When AlIr₃Sc₂ (P6₃/mmc, No. 194) is calculated with r2SCAN, the reflectivity for light of wavelength 450 nm is 54 %, the reflectivity for light of wavelength 550 nm is 48 %, the reflectivity for light of wavelength 633 nm is 52 % and the reflectivity for light of wavelength 650 nm is 53 %.